DFT-LDA predicts that a two-dimensional crystal of MoTiTe4 (C2/m, #12) (2 layers) has a DOS near E_F (about ±0.2 eV) of 0.688 states/eV per atom.

GGA-PBEsol predicts that WP2 (C2/m) has a DOS near E_F (about ±0.2 eV) of 0.274 states/eV per atom.

optB88-vdW predicts that ordered NiGe0.5Si0.5 (Pmn2_1, #31) has a DOS near E_F (about ±0.2 eV) of 0.277 states/eV per atom.

GGA-PBEsol gives TaScGe4 (F222, #22) a DOS near E_F (about ±0.2 eV) of 0.346 states/eV per atom, an arithmetic mean of the Voigt and Reuss shear moduli of 91.54 GPa and a Young's modulus (Voigt–Reuss–Hill average) of 222.0 GPa.

GGA-PBEsol gives the (0 1 0) face of Ta3B4 (Immm, #71) (8.2 Å film) a DOS near E_F (about ±0.2 eV) of 0.480 states/eV per atom.

r²SCAN predicts that the (0 0 1) face of tin (Cmce, #64) (12.9 Å film) (remark: doubtful) has a DOS near E_F (about ±0.2 eV) of 0.575 states/eV per atom.

GGA-PBEsol predicts that a film, in (110) orientation, of tungsten disilicide (about 11 Å thick, with Mo for the outermost W) has a DOS near E_F (about ±0.2 eV) of 0.434 states/eV per atom.

DFT-LDA predicts that the (110) surface of HfW2CrN2 (P4mm) (8.6 Å film) (remark: doubtful) has a DOS near E_F (about ±0.2 eV) of 0.425 states/eV per atom.

DFT-LDA predicts that the (10-10) face of AlSc2 (P6_3/mmc, #194) (16.8 Å film) has a DOS near E_F (about ±0.2 eV) of 1.162 states/eV per atom.

RPBE+D3 gives Lu2Al2GeSi (Imm2) a DOS near E_F (about ±0.2 eV) of 0.190 states/eV per atom.

GGA-PBE predicts that the (0 1 0) face of Ni2Fe3 (Fmmm, #69) (7.6 Å film) has a DOS near E_F (about ±0.2 eV) of 1.014 states/eV per atom, a spin polarisation of the electronic states near the Fermi level of -59.56 % and a maximum spin magnetic moment on a single atom of 2.852 μ_B.

GGA-PBE predicts that the (1 0 0) face of Ir6Ru (C2/m, #12) (12.7 Å film) has a DOS near E_F (about ±0.2 eV) of 1.148 states/eV per atom.

GGA-PBEsol predicts that a film, in (110) orientation, of PtNi (about 8 Å thick ({100} on the underlying cubic axes), with Au for the outermost Pt) has a DOS near E_F (about ±0.2 eV) of 1.472 states/eV per atom, a spin polarisation of the electronic states near the Fermi level of -69.49 % and a maximum spin magnetic moment on a single atom of 0.734 μ_B.

r²SCAN gives the (1 0 1) face of Pb2Pd (I4/mcm, #140) (9.1 Å film) a DOS near E_F (about ±0.2 eV) of 0.554 states/eV per atom.

GGA-PBE predicts that the (1 0 0) face of Hf3Ge2 (P4/mbm, #127) (3.5 Å film) has a DOS near E_F (about ±0.2 eV) of 1.293 states/eV per atom.

SCC-DFTB (tight binding) gives the (0001) surface of hcp Ag (P63/mmc) (7.0 Å film) a DOS near E_F (about ±0.2 eV) of 0.380 states/eV per atom.